First-principles data

Compound & Symmetry & Case & lab value & Theory & Remark & Result \\
\hline
orthorhombic lanthanum dititanate & Cmc2$_1$, orthorhombic & N substitutional on O (site 2 of 7), doped with 3.57% nitrogen & - & PBEsol & - & cell parameter a 3.912 Å; lattice constant b 25.44 Å; unit cell dimension c 5.509 Å; mean nearest-neighbor distance d$_{NN}$ of the dopant site 1.891 Å; change in cell volume per atom 0.226 % \\
iron nickel boride (FeNi$_3$B$_4$) & Pm, monoclinic & Mo substitutional on Fe, on 1 of 4 sublattice sites & - & r2SCAN & doubtful: it includes the strain energy of another functional's geometry & energy of substitution 0.1 eV \\
FeCo$_2$ intermetallic & P$\bar{6}$m2, hexagonal & (11$\bar{2}$0) face, film thickness 7.3 Å & - & r2SCAN & - & total magnetic moment per atom 2.2 μB/atom \\
ferroelectric LiTaO3 & R3c & - & smallest direct gap = 4.9 eV (298 K) & PBE0@PBE & - & computed minimum vertical band gap 6.348 eV \\
cubic antiperovskite Ca$_3$NP & - & - & - & r2SCAN+rVV10 & - & incompressibility 67 GPa \\
O$_6$Si$_2$Ti & C2, monoclinic & - & - & GW (G0W0@PBE) & - & computed energy gap 7.2 eV \\
2H-stannic sulfide & - & 2D form, 1L & - & PBE+D3(BJ) & - & average nearest-neighbor distance ⟨d$_{NN}$⟩ 2.587 Å; thickness between the outermost atoms 2.972 Å; cell parameter a 3.668 Å \\
cadmium dichloride & R$\bar{3}$m, rhombohedral & 2D form, 1L & - & r2SCAN+D3(BJ) & doubtful & hole effective mass m$_h$* harmonically averaged over directions 1.109 m0 \\
ordered PtGe$_{0.5}$Si$_{0.5}$ & P2$_1$/m, monoclinic & - & - & PET-MAD-S 1.6 (machine-learned potential) & - & incompressibility 151 GPa \\
tin(II) oxide & - & 2D form & - & HSE06 & - & IP 6.0 eV \\
MoAu & R-3m & - & - & revPBE & - & DOS near E$_F$ (about ±0.4 eV) 1.417 states/eV per atom \\
CaFe2Si4O12 & C2 & N substituting for O (site 5 of 6), 1 in 24 & - & r2SCAN & not the ground state & cell parameter a 9.701 Å; lattice constant b 8.796 Å; unit cell dimension c 5.270 Å; mean nearest-neighbor distance d$_{NN}$ of the dopant site 1.724 Å; change in cell volume per atom -0.329 % \\